* K4PdAu5 in C2/m, #12: DFT (r2SCAN) bulk modulus 40 GPa
* ordered Sn0.5Ge0.5Se2 in I-4, #82: r²SCAN+rVV10 bulk modulus 20 GPa
* HfTiMoC3 in R-3m, #166: DFT (r2SCAN) bulk modulus 283 GPa
* Zn4Ga2Te5 in I41/amd: r²SCAN+rVV10 bulk modulus 51 GPa
* Lu3Ge2Si2 in Immm, #71: DFT (r2SCAN) bulk modulus 92 GPa
* NaBa3O2 in Pmmn: DFT (r2SCAN) bulk modulus 10 GPa
* Zr2Nb2C3O in R-3m: DFT (r2SCAN) bulk modulus 254 GPa
* Ba2Sr3Rh2Pd2Ge4H5F in Imm2, #44: DFT (PBEsol) bulk modulus 57 GPa
* NaIn2S3 in P-3m1, #164: DFT (r2SCAN) bulk modulus 55 GPa
* PdBe4 in I4/m, #87: DFT (r2SCAN) bulk modulus 151 GPa
* ordered Mg0.4Zn0.6TiO3 in R-3, #148: r²SCAN+U bulk modulus 188 GPa
* Ta9Fe11Sb10 in P-4m2: DFT (r2SCAN) bulk modulus 183 GPa
* CoGaV3Se8 in R3m: DFT (r2SCAN) bulk modulus 61 GPa
* LaZnSi in P-6m2: DFT (r2SCAN) bulk modulus 81 GPa
* Co4PtGa5 in P4/mmm, #123: DFT (r2SCAN) bulk modulus 187 GPa
* Nb5BeSi2 in I4/mcm: DFT (r2SCAN) bulk modulus 189 GPa
* RbMn4O8 in P21/m: DFT (r2SCAN) bulk modulus 132 GPa
* RbAu5 in P6/mmm, #191: DFT (r2SCAN) bulk modulus 87 GPa
* MnV3Cl8 in P-3m1, #164: r²SCAN+U+rVV10 bulk modulus 25 GPa
* Rb4Mn3ZrO2F10 in P4/mmm, #123: r²SCAN+rVV10 bulk modulus 88 GPa
* CsLaZnTe3 in Cmcm, #63: DFT (r2SCAN) bulk modulus 18 GPa
* NaDyF4 in P1, #1: DFT (r2SCAN) bulk modulus 87 GPa
* Rb3KBi4O12 in P4/mmm: DFT (r2SCAN) bulk modulus 105 GPa
* Pa3Tc2RhSn3 in P-6, #174: DFT (r2SCAN) bulk modulus 149 GPa
* CuMgPt2O6 in Cmmm, #65: r²SCAN+U bulk modulus 204 GPa
* Na4Li8Sn3Sb in Pm-3m, #221: DFT (r2SCAN) bulk modulus 28 GPa
* ThOs2P2 in Pnma, #62: DFT (r2SCAN) bulk modulus 220 GPa
* TaVO4 in Cmmm, #65: r²SCAN+U bulk modulus 227 GPa
* Ti5MoGa2H2 in P4/mmm, #123: DFT (r2SCAN) bulk modulus 146 GPa
* Cu2InBSe4 in I-4, #82: DFT (r2SCAN) bulk modulus 75 GPa
* Ni3Be2Si4 in Imm2, #44: DFT (r2SCAN) bulk modulus 162 GPa
* Ca6CBi2 in P-3m1: DFT (r2SCAN) bulk modulus 31 GPa